Calculated properties

compound	case	functional	remark	initial-state contribution to the O 1s binding energy shift from the average over O atoms in the defect-free film [eV]	O 1s binding energy shift in the initial-state approximation, relative to the same atom without the defect [eV]
underdense amorphous InGaZnO₄ of density 5.53 g/cm³	O atom (bonded to 2 Ga and 1 Zn; 3.38 Å from the defect) at interstitial H (charge -1; as a hydroxyl; nearest metals Zn at 2.4 Å, Zn at 2.4 Å, Ga at 2.5 Å, In at 2.9 Å and Ga at 2.9 Å)	r²SCAN	not checked against measurements; a learned potential made the glass; metals trap two of the electrons, and in HSE06 such forms are almost never as stable as charge +1; includes a lasting rearrangement of the glass; without the cell's charged background, about 0.2 eV higher per unit of positive charge; with the core hole its sign may differ	-0.29	-0.45